- CoAgAl₂ (space group P3̄m1): PBEsol C13 85.83 GPa, C33 251.5 GPa, C44 60.01 GPa, maximum site-projected spin moment 0.667 μB, νH 0.296, longitudinal wave velocity of the polycrystalline aggregate 5.740 km/s
- RaS₂ (space group C2/c): PBEsol unit-cell edge length a 9.276 Å, cell parameter along the b axis 4.809 Å, cell parameter along the c axis 9.303 Å, density 5.269 g cm⁻³, average nearest-neighbor distance ⟨dNN⟩ 2.481 Å, conventional-cell β 118.2 °